Calculated properties

We ran PBEsol on the (100) tetragonal MgLaCuGa₂ surface (space group I-4m2) (6.4 Å film) and found that its surface energy is 1.26 J/m².

When Pb substituting for Bi in Ca2BiSbO6 (space group R3) (1 in 4) is calculated with AM05, the net spin moment of the cell is 0.977 μB and the largest spin moment on one atom is 0.205 μB.

We ran TM on a nanosheet of monoclinic SnGeS₂Se₂ (space group Cm) (1 layer) and found that its calculated smallest direct gap is 0.689 eV.

We ran r2SCAN on Se-site Li (site 2 of 2) in gamma-GaSe (space group R3m) (1 in 14) and found that its net spin moment of the cell is 1 μB and its largest spin moment on one atom is 0.087 μB.

We ran r2SCAN on the (010) monoclinic CrRu₅ surface (space group Cm) (6.7 Å film) (remark: doubtful) and found that its largest spin moment on one atom is 3.426 μB.

When Si-site Ga (site 1 of 2) in keatite (SiO₂) (space group P4₃2₁2) (1 in 12) is calculated with AM05, the calculated widest gap near the Fermi level is 5.420 eV. Experiment gives undoped SiO2 (amorphous) a band gap of 9.1 eV.

When a neutral native Ir interstitial in triclinic Sc₅Ir₃ (space group P-1) (32-atom cell) is calculated with PBEsol, the density of states within about 0.4 eV of the Fermi level is 0.657 states/eV per atom.

When the (110) surface of TiTa2Se4 (space group C2/m) (13.1 Å film) is calculated with HSE06, the ionization potential is 4.60 eV.

When tetragonal Ca₂Zn₃InGa₄ (space group P-4m2) is calculated with HSE06, the density of states within about 0.4 eV of the Fermi level is 0.263 states/eV per atom.

We ran LDA on the (100) tetragonal CaZn₃Al surface (space group I4mm) (8.3 Å film) and found that its density of states within about 0.2 eV of the Fermi level is 0.502 states/eV per atom.

We ran HSE03 on orthorhombic CaPdNiAl₅ (space group Imm2) and found that its density of states within about 0.4 eV of the Fermi level is 0.295 states/eV per atom.

When Ru-site Mn in cubic RuFeRhGa (space group F-43m) (1 in 8) is calculated with PBEsol, the lattice constant a is 5.932 Å, the mean distance from the doped site to its 8 nearest neighbours is 2.565 Å and the change in volume per atom is -0.295 %.